DFT results

Formula; Symmetry; Functional; Result
Br6 K1 Na1 Ru1; P312, trigonal; HSE06; calculated band gap 1.60 eV
Ca2 Cr1 F8; P-1, triclinic; r2SCAN+U; bulk elastic modulus 74 GPa